When a Ga atom (with a share of the trapped electrons; neighbours O at 1.84, 1.90 and 1.99 Å; nearest metal In at 2.82 Å; 1.6 Å from the defect) at an O vacancy holding one H (charge -1; as H on metal; the missing O was bonded to 4 In; nearest metals Ga at 1.6 Å, In at 2.2 Å, In at 2.3 Å, In at 2.6 Å and In at 3.7 Å) in amorphous In-Ga oxide (In:Ga = 3:1) is calculated with LAK ΔSCF on r²SCAN geometries (remark: not checked against measurements; a learned potential made the glass; it may ionize in a larger cell; metals trap two of the electrons, and in HSE06 such forms are almost never as stable as charge +1; without the cell's charged background, about 0.2 eV higher per unit of positive charge), the gallium 2p core-level binding energy minus its mean value in the film without defects is -0.55 eV.
We ran rev-vdW-DF2 on CCCHCCHO adsorbed on the Cu (111) facet and found that its shortest adsorbate-to-substrate C–Cu bond distance is 2.00 Å, its shortest adsorbate-to-substrate O–Cu bond distance is 2.04 Å, its longest C–C bond in the adsorbed species is 1.44 Å, its largest C-H bond length inside the adsorbate is 1.11 Å and its length of the C–O bond in the adsorbed state is 1.25 Å.